Calculated properties

formula & space group & case & functional & result \\
\hline
Cr2VWO8 & Immm, no. 71 & - & PBE+U & density 6.11 g/cm³ \\
ThTc2Ru2B4 & P4_2, no. 77 & non-spin-polarized & r²SCAN & volume 13 Å³/atom \\